First-principles data

detailed balance with unit sticking on r²SCAN+rVV10//rev-vdW-DF2 gives SiH4 adsorbed on Mo(111) (remark: the same calculation in rev-vdW-DF2 missed its lab check on binding energies; some starts fell apart, so it may be short-lived) a lg(k$_{des}$/s⁻¹) at T = 200 °C of -1.9, a lg(k$_{des}$/s⁻¹) at T = 300 °C of 1.0 and a lg(k$_{des}$/s⁻¹) at T = 400 °C of 3.0.